[optB88-vdW on rev-vdW-DF2 geometries] pristine (001) facet of monoclinic-phase WO3, ordered monolayer of the carboxylic acid C7H6O2 (R-COOH → RCOO* + H*, R = phenyl, H* on a surface anion), coverage 3.69 molecules nm⁻², 2 per surface cell (remark: this kind of calculation missed its lab check; such changes were mostly too negative; protons moved, so the layer isn't quite the equation's product): work function shift ΔΦ on coating (vacuum-level step, excluding band bending) = -2.37 eV
[r2SCAN meta-GGA] InGaZnO4 in a low-density amorphous state at 4.75 g/cm³, O atom (bonded to 2 Ga and 1 Zn; 3.26 Å from the defect) at an O vacancy (charge +2; the missing O was bonded to 1 In, 1 Ga and 1 Zn; nearest metals Zn at 1.9 Å, In at 2.2 Å, Ga at 2.5 Å, Ga at 3.2 Å and Ga at 3.3 Å) (remark: not checked against measurements; a learned potential made the glass; without the cell's charged background, about 0.2 eV higher per unit of positive charge; with the core hole its sign may differ): O 1s XPS binding energy shift (initial-state approximation) referenced to the mean of all O sites in the defect-free film = 0.39 eV, initial-state O 1s core-level shift (CLS) from the same atom's binding energy in the pristine structure = 0.67 eV
[r²SCAN+rVV10//rev-vdW-DF2] reaction AlCpI2* → AlI2* + (Cp)* on Al-terminated Al3Ti(110) (remark: this method puts whole depositions too far uphill): reaction energy for separately adsorbed reactants and products = 0.13 eV
[r²SCAN + harmonic transition-state theory] cubic rhodium aluminide (RhAl) (#221), interstitial N (N_i) diffusion, exposed to NH3 and H2 at 1 bar each, extrapolated from infinite dilution, ignoring compound formation (remark: not checked against measurements): log₁₀ of the permeability Φ (atoms m⁻¹ s⁻¹) at 100 °C = -27.6, log₁₀ of the permeability Φ (atoms m⁻¹ s⁻¹) at 400 °C = -4.7, log₁₀ of the permeability Φ (atoms m⁻¹ s⁻¹) at 800 °C = 6.1
[scalar-relativistic r²SCAN] an isolated pair of neutral Mo and In atoms, lowest electronic state found, the interaction energy over the bare nuclei's repulsion (remark: not checked against measurements): φ(r = 0.35 Å) = 0.0969, φ(r = 0.4 Å) = 0.0759, φ(r = 0.45 Å) = 0.0609, φ(r = 0.5 Å) = 0.0500, φ(r = 0.6 Å) = 0.0345, φ(r = 0.7 Å) = 0.0236
[CCSD(T)//PBE0-D3(BJ)] gas-phase reaction BH2(OEt) → BH2(OH) + C2H4 (remark: not checked against measurements): ΔrH(298 K) = 59.0 kJ mol⁻¹
[rev-vdW-DF2//r²SCAN+rVV10] CoCl2 bulk (R-3m), etch reaction CoCl2(s) + 2 HBr(g) → CoBr2(g) + 2 HCl(g) (remark: only r2SCAN+rVV10 has a lab check's verdict): overall ΔE per removed atom = 1.62 eV
[rev-vdW-DF2] Mo(CO)4/Mo3Si(110) (Si-terminated) (remark: this method missed its lab check; some starts fell apart, so it may be short-lived): formation energy relative to Mo(s), CH4(g), H2O(g) and H2(g) = 5.81 eV
[binary-encounter-Bethe (BEB) theory on Hartree-Fock orbitals with an ωB97M-V threshold] gaseous FeCp(NH2), name: amido(cyclopentadienyl)iron (remark: not checked against measurements; its ionization threshold is unsure; Hartree-Fock's electronic state may differ from DFT's): total ionization cross section at an incident electron energy of 50 eV = 15.3 Å², total ionization cross section at an incident electron energy of 70 eV = 16.3 Å², total ionization cross section at an incident electron energy of 100 eV = 16.1 Å², total ionization cross section at an incident electron energy of 200 eV = 13.1 Å², total ionization cross section at an incident electron energy of 500 eV = 7.97 Å², total ionization cross section at an incident electron energy of 1000 eV = 4.91 Å²
[r²SCAN+rVV10] Al2O3 (amorphous, bare surface), S atom (in SH; bonded to H, and to Al of the surface) of reacted H2S (split into SH (on Al) and H (on O)), 0.90 nm⁻² coverage (remark: one small patch, and a learned potential made the glass; other products may be lower): bond distance R(S–H) = 1.34 Å, distance from adsorbate S to the bonded surface Al atom = 2.21 Å, vertical position with respect to the top non-H surface atom prior to adsorption = 2.0 Å
[transition-state theory with Eckart tunneling on ωB97M-V//ωB97X-D3(BJ)] addition channel of the gas-phase MoO2I2 + H2O reaction leading to MoO(OH)2I2 (remark: not checked against measurements; may be far slower at low pressure): log10 k at 100 °C (high-pressure limit, k in cm³ molecule⁻¹ s⁻¹) = -24.4, log10 k at 200 °C (high-pressure limit, k in cm³ molecule⁻¹ s⁻¹) = -22.2, log10 k at 300 °C (high-pressure limit, k in cm³ molecule⁻¹ s⁻¹) = -20.8, log10 k at 400 °C (high-pressure limit, k in cm³ molecule⁻¹ s⁻¹) = -19.7
[optB88-vdW//rev-vdW-DF2] F transfer from adsorbed SiClF to the Ni/Si-terminated NiSi(010) surface (unit cell with b < a < c) to give SiCl* and F* (remark: the same calculation in rev-vdW-DF2 missed its lab check): reaction barrier measured from the adsorbed reactant = 0.39 eV
[PBEsol (partly with r²SCAN force constants) + T-matrix and Boltzmann transport] zinc-blende BP (F-43m), interstitial Na, charge +1, no free-carrier scattering, 1e20 defects/cm³, 300 K, relaxation-time approximation (remark: the same calculation in r2SCAN missed its lab check on dopants that give free carriers): cut-off frequency below which phonon modes account for 50% of the lattice heat conduction = 3.7 THz, phonon MFP Λ at κ_cum/κ_L = 50% = 880 nm
[r²SCAN+rVV10] polar orthorhombic (Pca21) ZrO2, clamped to the polar phase's (111) plane at +1% biaxial strain, in its own lowest orientation (remark: not checked against measurements): shortest axis of the pseudocubic unit cell = 5.080 Å, intermediate pseudocubic lattice parameter = 5.099 Å, longest pseudocubic axis = 5.296 Å
[transition-state theory on rev-vdW-DF2//r²SCAN+rVV10] Cu2O(100) with 5.6 bridging OH/nm² (model of native copper oxide), reaction O-H* + RuCp2 → O-Ru(C5H5)* + CpH (RuCp2 = bis(cyclopentadienyl)ruthenium), lateral cell area 1.43 nm², under 10 Pa of gas (remark: this method missed its lab check on sticking probabilities; with estimated vibrations): log10 of the forward rate constant from the adsorbed state (s⁻¹) at 250 °C = -5.5
[r²SCAN-D4//ωB97X-D3(BJ)] gas-phase dissociative electron attachment e⁻ + GaMe2(NiPr2) → GaMe2⁻ + NiPr2 (remark: not checked against measurements): reaction threshold energy from thermochemistry at 0 K = 2.20 eV
[r²SCAN+rVV10//PBE0-D3(BJ)] the gas-phase reaction Al(C2H5)3 → Al(C2H5)2(CH2) + CH3 (remark: not checked against measurements): heat of reaction, ΔH, at 298 K = 310.5 kJ mol⁻¹
[r²SCAN+rVV10] hydroxylated monoclinic HfO2(001), with 7.6 bridging OH per nm², after replacing 5.7 OH per nm² by Cl, 1.05 nm² cell: modification-induced vacuum level shift, measured against the potential deep inside the slab = 1.44 eV
[DFT (PBEsol)] tin cluster (n = 6) on a bare TiN(100) substrate, minimum-energy configuration found, non-reacted with the surface (remark: the same calculation in r2SCAN+rVV10 missed its lab check; a larger cell may hold a lower, longer shape; the program warned about an electronic state): energy released per atom on forming the adsorbed cluster from free gas-phase atoms (positive if exothermic) = 3.31 eV
[harmonic transition-state theory on RPBE//rev-vdW-DF2] the reaction MoO(NH2)Cl* → MoO(NH)Cl* + H* on Mo/N-terminated β-Mo2N(001): log10 of the forward rate constant in s⁻¹ at 200 °C = 0.5, log10 of the forward rate constant in s⁻¹ at 300 °C = 2.8, log10 of the forward rate constant in s⁻¹ at 400 °C = 4.3, log10(k_rev/s⁻¹) at 300 °C, per site at unit coverages = 2.7
[rev-vdW-DF2 with HSE06 band edges] hexagonal lanthanum(III) oxide (#164), Ce_La, atoms exchanged with reservoirs of the pure elements (remark: not checked against measurements): ΔH_f (E_F = E_VBM + E_g/2) = -0.17 eV, favored charge state for the Fermi level at the gap center = 1 e
[RPBE on r²SCAN geometries] cubic scandium trialuminide (Al3Sc) (#221), Mn substituting for Sc at the (111) superlattice intrinsic stacking fault (SISF), R = 1/3[-1-12] (remark: not checked against measurements; the reference site may not be converged): ΔE_seg (site adjacent to the fault plane, nearest position, negative = segregation favored) = -0.157 eV
[r²SCAN+rVV10] W(110) with 5.3 Cl per nm² on its terrace, etch step *WCl5 + *Cl → WCl6(g) (the W is an adatom, and takes Cl from the terrace), 1.13 nm² cell: Bader charge of the reacting Cl atom in the activated complex = -0.59 e
[r²SCAN+rVV10] amorphous SiO2 with 4.1×10¹⁴ OH/cm², reaction O-[C8H11O2Si]* + Hf(NMe2)4 → O-Hf(NMe2)3* + [C8H11O2Si]NMe2 (Hf(NMe2)4 = tetrakis(dimethylamido)hafnium) at a full inhibitor layer of trimethoxy(phenyl)silane (bound by SiPh(OMe)3 + H* → SiC8H11O2* + CH4O; 2.1 per nm²), less one molecule per cell,, lateral cell area: 1.45 nm² (remark: not checked against measurements; one patch of a glass that a learned potential made; the reference layer relaxed to a lower form; the slab has a lower form): energy change of reaction from isolated reactants to adsorbed products = -0.42 eV, E(separated products) − E(separated reactants) = -0.13 eV